Simulation summary

At the DFT (PBE) level, As substituting for Se (site 6 of 6) in PbHg2Zn3Se6 (Cm) (16.7% As) shows a calculated maximum gap around the Fermi energy of 0.583 eV and a calculated ε(lowest unoccupied) − ε(highest occupied) of 0.000 eV.

In the lab, undoped BeTe (F-43m) shows a band gap of 2.8 eV (indirect). At the HSE06 hybrid DFT level, a neutral native Be interstitial in wurtzite BeTe (48-site supercell) (remark: doubtful) shows a calculated maximum gap around the Fermi energy of 1.276 eV.

At the HSE06@PBE level, a neutral native Zr interstitial in tetragonal HfZr3O8 (#111) (24-site supercell) shows a calculated maximum gap around the Fermi energy of 3.093 eV and a calculated ε(lowest unoccupied) − ε(highest occupied) of 1.745 eV.

At the DFT-LDA level, trigonal K2PtF6 (#164) shows a calculated maximum gap around the Fermi energy of 2.281 eV and a calculated ε(lowest unoccupied) − ε(highest occupied) of 2.281 eV.